Simulation summary

At the transition-state theory with Eckart tunneling on ωB97M-V//ωB97X-D3(BJ) level, the gas-phase abstraction Rh(EtCp)(chd) + OH → Rh(cyclo[C(CH2CH2)CHCHCHCH])(chd) + H2O (chd: 1,3-cyclohexadiene) (remark: not checked against measurements; overstated, as the saddle lies below the reactants) shows a high-pressure-limit log₁₀(reaction efficiency per collision) at 100 °C of -3.6, a high-pressure-limit log₁₀(reaction efficiency per collision) at 200 °C of -3.8, a high-pressure-limit log₁₀(reaction efficiency per collision) at 300 °C of -3.8 and a high-pressure-limit log₁₀(reaction efficiency per collision) at 400 °C of -3.9.
At the rev-vdW-DF2//r2SCAN+rVV10 level, the reaction O-ZnMe* + H2O → O-Zn(OH)* + CH4 (co-reactant's ligand exchange; following O-H* + ZnMe2 → O-ZnMe* + CH4; the grafted Zn is bonded to one O and one OH of the surface) on hydroxylated ZnO (wurtzite) (0001), 5.6 bridging OH/nm^2 (1.08 nm² simulation cell) (remark: r2SCAN+rVV10 missed its lab check on barriers; a lower path may exist; the barrier may be largely the molecule's release from another site; the polar slab has an unscreened field) shows a surface reaction barrier from the adsorbed reactant, E_act of 1.36 eV, a transition-state energy relative to the separated reactants of 0.28 eV and a reverse activation barrier measured from the adsorbed final state of 1.12 eV.
According to PBEsol on HSE06 geometries, lanthanum substituting for zirconium next to yttrium substituting for zirconium in zircon (ZrSiO4) (charge 0, spin 1, about C1 symmetry, nucleus: Si with 4 O at 1.60 to 1.62 Å, 6.5 Å from the atom with the most spin) (remark: the defect's images may have set the spin's place; the isotropic part lacks core polarization) has a ²⁹Si isotropic hf coupling (Axx + Ayy + Azz)/3 of 10.1 MHz and an axial component b of the ²⁹Si hyperfine tensor (A∥ = a + 2b) of -0.03 MHz.
According to rev-vdW-DF2, an ordered monolayer of the carboxylic acid C12H24O3 (R-COOH → RCOO* + ½ H2, R = 11-hydroxyundecyl) on bare Ta(110) (5.21 molecules per nm², 2 per cell) (remark: not checked against measurements; a carboxylate has bent over, and binds through its carbon too) has a SAM formation energy per molecule vs the unfunctionalized surface and gas-phase precursor (negative if exothermic) of -4.11 eV and a ΔE_rxn per unit area (vs uncoated surface + gas, negative if exothermic) of -21.4 eV/nm².